Simulation summary

The reaction SiHCl* → SiCl* + H* (decomposition of an adsorbed fragment; the group's H moves to a surface Ge atom that is bonded to its site) bridging neighbouring atoms of two dimers in one row (Ge and Ge) on otherwise bare Si(001)-2×1 with a single-atomic-layer Ge termination (2.36 nm² simulation cell) was studied in r²SCAN+rVV10 (remark: not checked against measurements; the reference surface relaxed to a lower form), where its reaction energy equals 0.16 eV and its reaction energy to the product, at the best site found equals -0.24 eV.
Within harmonic transition-state theory on r²SCAN+rVV10//rev-vdW-DF2, the reaction Ru(acac)2(CO)2* → Ru(CH3C(O)CHC(CH2)O)(acac)(CO)2* + H* on Ru(10-15) precovered with 1.2 acac per nm² (1.69 nm² cell, acac: acetylacetonate) (remark: the same calculation in rev-vdW-DF2 missed its lab check on clean surfaces' barriers; any barrier to entering the layer is left out; may be too fast, as any rise to the separated fragments isn't counted) is found to have a log₁₀ of the reaction probability per gas-surface collision at 300 °C, without blocking by the layer of 0.0.
Within rev-vdW-DF2 on r²SCAN+rVV10 geometries, the reaction Hf-O + HF → Hf-F + H-O of one molecule with one Hf-O bond in a-La2Hf2O7 (at one 2.3 Å bond picked as typical, with the attacked Hf bonded to 7 O, and the leaving O to 3 Hf and 2 La at angles of 80°, 93°, 99° and 159° to the bond) (remark: the same calculation in r2SCAN+rVV10 missed its lab check on reaction energies; a learned potential made the glass; other bonds change too; the search is unsure in glasses with a metal; the molecule falls apart with no barrier; the attacked bond doesn't fully break) is found to have a ΔE_r with respect to the isolated gas molecule and the empty glass host (exothermic if < 0) of 0.10 eV.
Within r²SCAN, an O atom (bonded to 3 In; 3.80 Å from the defect) at an O vacancy (charge +2; the missing O was bonded to 4 In; nearest metals In at 2.2 Å, In at 2.6 Å, In at 2.7 Å, In at 2.8 Å and In at 3.6 Å) in amorphous In2O3 (remark: not checked against measurements; a learned potential made the glass; includes a lasting rearrangement of the glass; without the cell's charged background, about 0.2 eV higher per unit of positive charge; with the core hole its sign may differ) is found to have an O 1s binding energy shift in the initial-state approximation, relative to the O mean in the pristine film of -0.06 eV and a defect-induced initial-state shift in the O 1s binding energy of the same atom of 0.37 eV.
Be diffusion via vacancies in cubic Al2Au [Fm-3m] (occupying the Al lattice site, associated with a missing Al atom) was studied in RPBE on r²SCAN geometries (remark: not checked against measurements; activation energies built on it missed their lab check), where its E_m (3D) equals 0.98 eV and its energy of the highest solute–vacancy exchange transition state above the lowest-energy solute–vacancy pair equals 0.98 eV.
Within DD-PBE0 on HSE06 geometries, the point defect Ta_i in zinc-blende GaAs (charge +1, spin 1, about C3v symmetry, nucleus: As with 4 Ga at 2.38 to 2.46 Å, 5.08 Å from the atom with the most spin, mean of 3 alike) (remark: the isotropic part lacks core polarization) is found to have an A_iso(⁷⁵As) of 23.2 MHz and a ⁷⁵As anisotropic hyperfine constant b (A∥ = a + 2b) of 1.47 MHz.
Within r²SCAN+rVV10, a cluster of 2 Bi atoms on the clean β-Si3N4(0001) surface (most stable horizontal arrangement) (remark: the surface is metastable, as it has a lower form) is found to have a r_min(Bi-Bi) within the cluster of 3.14 angstrom, a shortest bond length to surface N of 2.22 angstrom, a Q_Bader of the cluster of 0.93 e, a Hirshfeld net spin population N↑ − N↓ of the cluster of 0.0 μB and a cluster–substrate binding energy excluding the relaxation of the detached cluster (positive = bound) of 5.13 eV.
Within BEEF-vdW on rescaled rev-vdW-DF2 geometries, atomic Si on the Al-terminated γ-TiAl(110) surface (indices of the four-atom cell, 1.5 Si atoms/nm², most stable site) (remark: the same calculation in rev-vdW-DF2 missed its lab check on pure metals; metastable, as a structure with a displaced host atom lies lower) is found to have an adsorption energy of Si w.r.t. the bulk Si chemical potential, negative if exothermic of 0.08 eV.
the aqueous [Zr(C6H10NO4)(OH)(H2O)2] complex (capped octahedral, singlet, ligand bound by 2 alcohol O, 1 amine N and 1 carboxyl O; ligand, in any protonation state: bicinate) was studied in ωB97M-V/SMD//B3LYP-D4 with no outer waters, where its lowest Wiberg bond order from Zr to the ligand's alcohol O equals 0.72, its highest Wiberg bond order from Zr to the ligand's alcohol O equals 0.82, its Wiberg bond order of the Zr–O(carboxyl) bond equals 0.49, its Zr–N(amine) Wiberg bond index equals 0.30, its WBO(Zr–OH) equals 0.70 and its WBI_min(Zr–OH2) equals 0.26.
the aqueous cleavage of the Si-O bond of Si(OH)3-OC2H5 (a cluster model of deposited SiO2) by OH⁻ (microsolvated by 3 extra waters, 1 mol/L etchant, associative route) was studied in r²SCAN-D4/SMD//B3LYP-D4 (remark: this method missed its lab check), where its Gibbs free energy of the reactant complex relative to the separated reactants at 25 °C equals -14.5 kJ mol⁻¹, its Gibbs free energy of the first transition state (Si-O bond formation) relative to the separated reactants at 25 °C equals 34.9 kJ mol⁻¹, its free energy of the adduct intermediate relative to the isolated reactants at 25 °C equals 13.0 kJ mol⁻¹, its Gibbs free energy of TS2 (Si–O bond cleavage) relative to the separated reactants at 25 °C equals 28.6 kJ mol⁻¹ and its ΔG of the product complex vs. separated reactants (25 °C) equals -20.0 kJ mol⁻¹.
Within rev-vdW-DF2, the band of the antisymmetric C-H stretch of CH2 bonded to C and N (the higher in wavenumber of 2 such; one mode per cell) at the reacting site before the step O-H* + (O)2Hf(NEtMe)2* → (O)3Hf(NEtMe)* + HNEtMe (earlier: Hf(NEtMe)4 binds at O-H and loses NEtMe as HNEtMe, then the grafted group loses NEtMe as HNEtMe to another O-H) on a-SiO2 with 4.1 surface OH sites per nm² (slab model with a cell area of 1.5 nm²) (remark: not checked against measurements; one small patch, and a learned potential made the glass) is found to have an IR intensity per cell with the field normal to the surface of 1.2 km/mol.
Within r²SCAN on HSE06 geometries, a nearest-neighbor Ca_Ga–Li_Ga pair in monoclinic Ga2O3 (charge -2, spin 1/2, on the Ga site with 4 O at a mean 1.84 Å and the Ga site with 6 O at a mean 2.00 Å, about C1 symmetry, nucleus: Ga with 4 O at 1.78 to 1.89 Å, 3.01 Å from the atom with the most spin) (remark: the isotropic part lacks core polarization; in a test radical the isotropic part was over 25% off the all-electron value) is found to have a Fermi contact term for ⁶⁹Ga of -15.0 MHz and a dipolar hyperfine coupling T(⁶⁹Ga) (A∥ = A_iso + 2T) of 0.59 MHz.